[r²SCAN] ZrNb2N3 in Immm: volume = 11.2 Å³ per atom
[PW91] CdHgTe2 in P3m1, at 1 GPa: volume = 35.7 Å³ per atom
[PBE] Sc2In3YN6 in Cm, No. 8: volume = 12.8 Å³ per atom
[PBEsol] AgAlSSe in R3m: volume = 22.9 Å³ per atom
[PBE] Dy2CoPb4 in P4/nmm, No. 129: volume = 27.3 Å³ per atom
[MACE-MPA-0 (machine-learned potential)] HfTa2Nb2N5 in I4mm, No. 107, (001) plane strained biaxially by -1.6%: volume = 11.0 Å³ per atom
[PET-MAD-S 1.6 (machine-learned potential)] SnSi3O8 in Cmmm, No. 65, uniaxially strained by +1.2% along [100]: volume = 8.9 Å³ per atom
[LDA] SiGa in I-4m2, No. 119: volume = 16.4 Å³ per atom
[MACE-MPA-0 (machine-learned potential)] PbSi3C2Ge2 in Cm, No. 8: volume = 18.1 Å³ per atom
[PBEsol] Sn2SiGeO8 in Pmmn, No. 59: volume = 10.4 Å³ per atom
[LDA] BaCuTeF in P4/nmm, No. 129: volume = 21.2 Å³ per atom
[rVV10] ZnGe2SiO5 in P3m1, No. 156: volume = 13.3 Å³ per atom